Computed values

At the r2SCAN on r2SCAN+rVV10 geometries level, a B atom (bonded to 3 Cl, and to O of the surface) of intact adsorbed BCl3 on (1̄11)-oriented monoclinic HfO₂ after surface hydroxylation (2.3 × 10¹⁴ terminal and 2.3 × 10¹⁴ bridging OH groups/cm²) (θ = 0.76 nm⁻²) (remark: a bond of the surface opens) shows a ground-state Bader charge of B of 2.12 e, a Bader atomic charge q(B) in the core-hole final state, hole charge counted of 1.09 e and an extra electrons in the adsorbate's Bader volumes with the core hole relative to the ground state (overestimate of charge transfer) of 0.48.